Calculated properties

formula & space group & case & functional & remark & total magnetic moment per atom [μ_B/atom] \\
\hline
(010)-oriented Cl1 H1 Ni1 O1 surface & R3m, No. 160 & slab thickness = 6.5 Å & r²SCAN & - & 0.50 \\
CoCu8 & Immm & - & GGA-PBEsol & - & 0.11 \\
FeCoPt3Ni4 & Cm & - & HSE & - & 1.19 \\
Ca1 Mn1 Ru1 Si2 & I-4m2, No. 119 & - & BEEF-vdW & - & 0.49 \\
S8 Sn1 Ta1 V2 & P2/m, No. 10 & - & r2SCAN+D3(BJ) & - & 0.25 \\
V3S4 & C2/m & (110) surface, 15.3 Å film & GGA-PBEsol & not the ground state & 0.31 \\
Ru1 Zn3 & - & slab model of the (100) surface, about 7 Å thick, with silver in place of the outermost zinc & r²SCAN & - & 0.25 \\
UCu2P2 & P-3m1 & (11-20) surface, 5.8 Å film & PBEsol+D3(BJ)-ATM & - & 0.40 \\
MnCO3 & P2/c & (001) surface, 11.6 Å film & HSE & not the ground state & 1.00 \\
Co4 Ni1 Pd3 & P-6m2, No. 187 & - & GGA-PBEsol & - & 1.10 \\
Ni8 Ru1 & I4/mmm, No. 139 & - & rev-vdW-DF2 & - & 0.62 \\
(001)-oriented Co1 Cu2 surface & I4/mmm, No. 139 & slab thickness = 22.0 Å & GGA-PBEsol & - & 0.53 \\
(010)-oriented CuMoO4-III surface & - & slab thickness = 9.7 Å & optB88-vdW & not the ground state & 0.07 \\
CrRhAs & P-62m & (10-10) surface, 16.6 Å film & r²SCAN & not the ground state & 1.31 \\
Rh2Co5 & R-3m & - & r²SCAN & - & 1.58 \\
(110)-oriented Al5 Co1 Rh4 surface & P4/mmm, No. 123 & slab thickness = 8.3 Å & r2SCAN+rVV10 & - & 0.05 \\
Fe5 Ni2 Pd1 Pt2 & Pmmm, No. 47 & - & r²SCAN & - & 1.74 \\
FeZn2 & I41/amd & (001) surface, 5.4 Å film & r²SCAN & - & 0.86 \\
(110)-oriented Fe4 Ni1 Pt3 surface & P4/mmm, No. 123 & slab thickness = 3.8 Å & HSEsol & doubtful: the cells may be in different spin or electronic states, so their differences needn't come from the stated change & 1.91 \\
Cl1 Ni1 O3 Sr2 & - & slab model of the (100) surface, about 8 Å thick, with cobalt in place of the outermost nickel & HSE12 & - & 0.36 \\
Fe3Pt2 & I4/mmm & (101) surface, 7.9 Å film & WC & - & 1.97 \\
MnCo4 & I4/m & (110) surface, 11.6 Å film & GGA-PBEsol & doubtful & 1.24 \\
schreibersite (Fe2NiP) & - & (100)-oriented surface, slab thickness = 8.9 Å & r²SCAN & - & 1.36 \\
Cl1 Er1 O3 Se1 & Pnma, No. 62 & - & HSEsol & - & 0.50 \\